DFT results

Task: estimate the PBEsol result for BaMg2AuSi in I4mm, No. 107 (remark: without LO-TO splitting).
Answer: highest optical phonon frequency at Γ 284 cm-1

Task: estimate the DD-RSH-CAM result for O substituting for F in Rb2CaZnF6 in Fm-3m (1 in 24).
Answer: total magnetization of the cell 1 μ_B

Task: estimate the PBEsol+D3 result for a (100) slab of Mg2CdSe2Te in Cmc21, No. 36 (13.0 Å film).
Answer: ionization potential 5.80 eV

Q: What does PBEsol give for selenium substituting for sulfur (Se_{S}) in a sheet of ZrS2 (5.56% Se)?
A: The E_vac − E_CBM is 5.33 eV.

Q: What does r2SCAN+rVV10 give for Ag3Pd3Sn2 in Pmm2, No. 25?
A: The near-Fermi-level density of states (DOS, window half-width ≈ 0.4 eV) is 0.379 states/eV per atom.

Task: estimate the r2SCAN result for a neutral Te interstitial in Hg2Zn3Te5 in Cm (30-atom cell).
Answer: max. displacement of host atoms 1.482 Å

Task: estimate the MACE-MPA-0 (machine-learned potential) result for Si2GeN4 in P21/m, No. 11.
Answer: enthalpy of formation -0.81 eV atom⁻¹

Task: estimate the LDA result for a (11-20) slab of Cd2HgSSe2 in P3m1, No. 156 (6.4 Å film).
Answer: ionization potential 5.64 eV

Q: What does r2SCAN+D3(BJ) give for Ruddlesden–Popper Sr3V2O7?
A: The near-Fermi-level density of states (DOS, window half-width ≈ 0.4 eV) is 0.323 states/eV per atom.

Q: What does optPBE-vdW give for IrCuO3 in C2/m, No. 12?
A: The calculated Eg is 0.00 eV.

Task: estimate the r2SCAN result for tantalum substituting for niobium (Ta_{Nb}) in SnNb2O6 in C2/c, No. 15 (1 in 8).
Answer: substitutional energy -0.69 eV

Q: What does HSE06 give for Cd2Zn4S5Se in R3m, No. 160?
A: The calculated largest energy gap near the Fermi level is 1.648 eV and the calculated energy gap between occupied and unoccupied states is 1.648 eV.